Simulation summary

r2SCAN+rVV10 with HSE06 band edges run on BaTe2(101) (I4/mcm) covered by Gd3BiO3(20-1) (C2/m) (remark: 4f levels left out) finished: valence-band offset (film minus the substrate) = 0.57 eV, conduction-band offset (film minus the substrate) = 0.12 eV